{"formula": "amorphous InGaZnO4 generated with a cooling rate of 3 K/ps", "case": "O atom (neighbours Ga at 1.81 Å (which has 4 O), Ga at 1.89 Å (6 O), In at 2.22 Å (6 O); 2.7 Å from the defect) at interstitial H (charge -1; as H on metal; nearest metals Zn at 1.6 Å, Ga at 2.0 Å, Zn at 2.2 Å, Zn at 2.8 Å and Ga at 2.9 Å)", "xc": "r²SCAN ΔSCF", "remark": "not checked against measurements; a learned potential made the glass; usually not the lowest form at this charge; without the cell's charged background, about 0.2 eV higher per unit of positive charge", "O 1s chemical shift in binding energy, referenced to the average of all O sites in the defect-free film [eV]": -0.25}
{"formula": "a-SiO2 (4.1 OH/nm²)", "case": "reaction OctPO3H2 → C8H18O3P* + H* (by O-H scission, opening one of the surface's Si-O bonds; OctPO3H2 = octylphosphonic acid), slab cell with a surface area of 2.90 nm²", "xc": "rev-vdW-DF2//r²SCAN+rVV10", "remark": "not checked against measurements; one patch of a glass that a learned potential made; the slab has a lower form", "reaction energy from the separated reactants to the adsorbed products [eV]": -1.59}
{"formula": "surface reaction CH3CH(CH3)CH2C(CH3)CH3_ads → CH3CH(CH3)CHC(CH3)CH3_ads + H_ads on single-crystal Ru(10-11)", "xc": "r²SCAN+rVV10//rev-vdW-DF2", "remark": "not checked against measurements", "reaction energy E_rxn, non-interacting separate adsorbates [eV]": -0.79}
{"formula": "chlorinated (-111)-oriented slab of monoclinic HfO2 with 9.2 × 10¹⁴ chlorine atoms per cm²", "case": "reaction HfI* + Cl* + HI(g) → HfI2* + HCl(g) at a top Hf atom (originally bonded to 4 O and 3 Cl), A = 1.31 nm² per surface cell", "xc": "r²SCAN+rVV10", "remark": "not checked against measurements; includes the strain of a crowded layer; may include a rearrangement of the surface", "reaction energy of the ligand's uptake [eV]": 0.19}